Simulation summary

[PBE0-D3(BJ)//ωB97X-D3(BJ)] gas-phase dissociation HfCpH → HfCp + H (remark: not checked against measurements; a ground state's spin is unsure; a structure keeps a stray imaginary mode): ΔE_diss(0 K) = 3.01 eV
[ωB97M-V//ωB97X-D3(BJ)] removal of one bromine atom from an isolated SnBr3I molecule to leave SnBr2I (remark: not checked against measurements): ΔE_diss(0 K) = 2.85 eV
[CCSD(T)//ωB97X-D3(BJ)] removal of one fluorine atom from an isolated SeOF3 molecule to leave SeOF2 (remark: not checked against measurements): ΔE_diss(0 K) = 0.75 eV
[r2SCAN-D4//ωB97X-D3(BJ)] the gas-phase dissociation ZnMe(GeH3) → Zn(GeH3) + CH3 (remark: not checked against measurements): ΔE_diss(0 K) = 2.79 eV